Simulation summary

With r²SCAN, we obtain for tantalum oxynitride [I4$_{1}$md, tetragonal] (at 600 kelvin) a median speed of the phonons responsible for heat conduction along the hardest heat-flow direction of 2.2 km s⁻¹ and a τ$_{median}$ of heat carriers along the axis of smallest κ of 25 ps.
Calculations on MgCuO2 [I41/amd] (T = 600 K) with r²SCAN yield a median heat-carrier speed in the most thermally conductive direction of 3.0 km s⁻¹ and a median lifetime of heat-carrying phonons along the direction of highest thermal conductivity of 6.1 ps.
With r²SCAN, we obtain for Mn2RhSe4 [Cm] (at 300 K) a median heat-carrier speed in the most thermally conductive direction of 1.5 km s⁻¹ and a median lifetime of heat-carrying phonons along the direction of highest thermal conductivity of 4.6 ps.
Calculations on O1-nickel dioxide [P$\bar{3}$m1, trigonal] (at 300 kelvin) with r2SCAN+U+rVV10 yield a median speed of the phonons responsible for heat conduction along the hardest heat-flow direction of 1.5 km s⁻¹ and a τ$_{median}$ of heat carriers along the axis of smallest κ of 40 ps.
With r²SCAN, we obtain for BaBe$_{2}$N$_{2}$ [I4/mcm, tetragonal] (at 600 kelvin) a median heat-carrier speed in the most thermally conductive direction of 4.1 km s⁻¹ and a median lifetime of heat-carrying phonons along the direction of highest thermal conductivity of 1.0 ps.
Calculations on AgNiF3 [Cmcm] (at 300 K) with r2SCAN+U yield a median heat-carrier speed in the most thermally conductive direction of 1.8 km s⁻¹ and a median lifetime of heat-carrying phonons along the direction of highest thermal conductivity of 1.8 ps.
Calculations on BaGd$_{2}$Te$_{4}$ [Pnma, orthorhombic] (at 600 kelvin) with r2SCAN+rVV10 yield a median speed of the phonons responsible for heat conduction along the hardest heat-flow direction of 0.98 km s⁻¹ and a τ$_{median}$ of heat carriers along the axis of smallest κ of 8.3 ps.
Calculations on CuSe2Br [P21/c] (at 300 K) with r2SCAN+rVV10 yield a median speed of the phonons responsible for heat conduction along the hardest heat-flow direction of 0.83 km s⁻¹ and a τ$_{median}$ of heat carriers along the axis of smallest κ of 19 ps.